{"compound": "ordered KTe0.5Se1.5", "space_group": "Cc, No. 9", "system": "in the unit cell of K2TeS3", "method": "DFT-r2SCAN", "lowest optical phonon at the zone centre (negative if imaginary) [cm⁻¹]": 36.75, "mean electronic relative permittivity": 4.769, "long-wavelength refractive index (mean over directions)": 2.184}
{"compound": "Ca2SiAl", "space_group": "Cmcm", "method": "PET-OMAD-S (machine-learned potential)", "lowest optical phonon at the zone centre (negative if imaginary) [cm⁻¹]": 107.8}
{"compound": "1T-PdSe2", "method": "DFT-PBEsol", "lowest optical phonon at the zone centre (negative if imaginary) [cm⁻¹]": 112.1}
{"compound": "BaAuZn2Ga intermetallic", "space_group": "Imm2, No. 44", "system": "at 2 GPa", "method": "DFT-r2SCAN", "lowest optical phonon at the zone centre (negative if imaginary) [cm⁻¹]": 10.81}
{"compound": "LaSeF", "space_group": "P6_3/mmc, No. 194", "method": "DFT-r2SCAN", "lowest optical phonon at the zone centre (negative if imaginary) [cm⁻¹]": 78.45, "mean lattice thermal conductivity at 300 K [W/(m K)]": 5.342, "lattice thermal conductivity across the c axis at 300 K [W/(m K)]": 5.522, "lattice thermal conductivity along the c axis at 300 K [W/(m K)]": 4.981, "mean lattice thermal conductivity at 300 K with a single isotope of each element [W/(m K)]": 5.470}
{"compound": "VPd2Au", "space_group": "P4/mmm", "method": "DFT (LDA)", "lowest optical phonon at the zone centre (negative if imaginary) [cm⁻¹]": 77.92}
{"compound": "Au7Sn intermetallic", "space_group": "Fm-3m, No. 225", "method": "HSE12s", "lowest optical phonon at the zone centre (negative if imaginary) [cm⁻¹]": 35.96}
{"compound": "Pb3MgSe4 (lead magnesium selenide)", "space_group": "R-3m, No. 166", "method": "DFT-r2SCAN", "lowest optical phonon at the zone centre (negative if imaginary) [cm⁻¹]": 37.45}
{"compound": "K2PbSnSb2 (potassium lead tin antimonide)", "space_group": "P3m1, No. 156", "method": "DFT (LDA)", "lowest optical phonon at the zone centre (negative if imaginary) [cm⁻¹]": 32.32}
{"compound": "Li3CeBi2 intermetallic", "space_group": "P-3m1, No. 164", "system": "+1.5% equibiaxial strain in (10-10)", "method": "PET-OMat-S (machine-learned potential)", "lowest optical phonon at the zone centre (negative if imaginary) [cm⁻¹]": 59.07}
{"compound": "double perovskite Cs2InBiCl6", "method": "WC", "lowest optical phonon at the zone centre (negative if imaginary) [cm⁻¹]": -38.87}
{"compound": "KBrCl2", "space_group": "R-3m, No. 166", "method": "DFT-r2SCAN", "lowest optical phonon at the zone centre (negative if imaginary) [cm⁻¹]": 82.39, "mean electronic relative permittivity": 2.508, "long-wavelength refractive index (mean over directions)": 1.584, "birefringence (extraordinary less ordinary index)": 0.546}
{"compound": "AlGe2Sb", "space_group": "I-42d, No. 122", "method": "DFT (LDA)", "lowest optical phonon at the zone centre (negative if imaginary) [cm⁻¹]": 61.15}
{"compound": "Mg3Y6Cu2Ni intermetallic", "space_group": "Cmmm, No. 65", "system": "+1% biaxial strain parallel to (010), zero out-of-plane strain", "method": "PET-OMat-S (machine-learned potential)", "lowest optical phonon at the zone centre (negative if imaginary) [cm⁻¹]": 64.82}
{"compound": "BaPdZn2Ge (barium palladium zinc germanide)", "space_group": "Imm2, No. 44", "system": "at 2 GPa", "method": "DFT-r2SCAN", "lowest optical phonon at the zone centre (negative if imaginary) [cm⁻¹]": -34.74}
{"compound": "MgHfPtZn intermetallic", "space_group": "F-43m, No. 216", "method": "DFT (LDA)", "lowest optical phonon at the zone centre (negative if imaginary) [cm⁻¹]": 100.8}
{"compound": "HgP2 (mercury phosphide)", "space_group": "Pna2_1, No. 33", "system": "+1.5% [001] uniaxial strain", "method": "DFT-r2SCAN", "lowest optical phonon at the zone centre (negative if imaginary) [cm⁻¹]": 41.31, "mean electronic relative permittivity": 11.66, "long-wavelength refractive index (mean over directions)": 3.414}
{"compound": "Ba2CaNbO6", "space_group": "C2/m", "system": "-4.5% uniaxial strain along [100]", "method": "DFT-PBEsol", "lowest optical phonon at the zone centre (negative if imaginary) [cm⁻¹]": 43.17}
{"compound": "Cs2PbCl2At2", "space_group": "I4/mmm, No. 139", "system": "at 3 GPa", "method": "HSE12s", "lowest optical phonon at the zone centre (negative if imaginary) [cm⁻¹]": 22.64}
{"compound": "RbO3 (rubidium oxide)", "space_group": "P2_1, No. 4", "method": "MACE-MPA-0 (machine-learned potential)", "remark": "doubtful: it relaxed to a cell whose proportions differ from the given one's by over 8%", "lowest optical phonon at the zone centre (negative if imaginary) [cm⁻¹]": 46.89}
{"compound": "TaSe2 (tantalum selenide)", "space_group": "R-3m, No. 166", "system": "strained +3.38% in shear between [1-100] and [11-20]", "method": "HSE06+D3(BJ)", "lowest optical phonon at the zone centre (negative if imaginary) [cm⁻¹]": 156.0}
{"compound": "RbCsMgCl4", "space_group": "I4mm", "method": "PET-OMat-S (machine-learned potential)", "lowest optical phonon at the zone centre (negative if imaginary) [cm⁻¹]": 45.98}
{"compound": "stannite Cu2HgGeTe4", "space_group": "I-42m", "method": "DFT-r2SCAN", "lowest optical phonon at the zone centre (negative if imaginary) [cm⁻¹]": 36.30, "mean lattice thermal conductivity at 300 K [W/(m K)]": 2.701, "lattice thermal conductivity across the c axis at 300 K [W/(m K)]": 2.921, "lattice thermal conductivity along the c axis at 300 K [W/(m K)]": 2.262, "mean lattice thermal conductivity at 300 K with a single isotope of each element [W/(m K)]": 2.730}
{"compound": "ordered PbS0.2Se0.6Te0.2", "space_group": "I4mm, No. 107", "system": "-2.25% [001] uniaxial strain", "method": "DFT-HSE06", "lowest optical phonon at the zone centre (negative if imaginary) [cm⁻¹]": -66.35}
{"compound": "MgSc3O (magnesium scandium oxide)", "space_group": "Pm-3m, No. 221", "system": "strained +1.5% in shear between [110] and [001]", "method": "DFT-r2SCAN", "lowest optical phonon at the zone centre (negative if imaginary) [cm⁻¹]": 206.8}
{"compound": "zinc-blende CdTe", "space_group": "F-43m", "system": "+0.8% uniaxial strain along [110]", "method": "PBEsol+D3", "lowest optical phonon at the zone centre (negative if imaginary) [cm⁻¹]": 157.0}
{"compound": "A15 V3Au", "space_group": "Pm-3n", "method": "DFT-r2SCAN", "lowest optical phonon at the zone centre (negative if imaginary) [cm⁻¹]": 86.20}
{"compound": "ScZrP2", "space_group": "R-3m", "method": "PET-OMAD-S (machine-learned potential)", "lowest optical phonon at the zone centre (negative if imaginary) [cm⁻¹]": 181.0}
{"compound": "ordered CdS0.2Te0.8", "space_group": "I-4, No. 82", "method": "PET-OMat-S (machine-learned potential)", "lowest optical phonon at the zone centre (negative if imaginary) [cm⁻¹]": 40.43}
{"compound": "Ba4CaTe5", "space_group": "I4/mmm", "method": "PET-OMat-S (machine-learned potential)", "lowest optical phonon at the zone centre (negative if imaginary) [cm⁻¹]": 25.54}
{"compound": "SnHfO3 (tin hafnium oxide)", "space_group": "R3m, No. 160", "method": "DFT (LDA)", "lowest optical phonon at the zone centre (negative if imaginary) [cm⁻¹]": 125.1, "mean electronic relative permittivity": 5.849, "long-wavelength refractive index (mean over directions)": 2.418, "birefringence (extraordinary less ordinary index)": -0.083}
{"compound": "Ca4MgTe5", "space_group": "Immm", "system": "+2% biaxial strain in the (001) plane", "method": "DFT-r2SCAN", "lowest optical phonon at the zone centre (negative if imaginary) [cm⁻¹]": -80.76, "mean electronic relative permittivity": 6.129, "long-wavelength refractive index (mean over directions)": 2.476}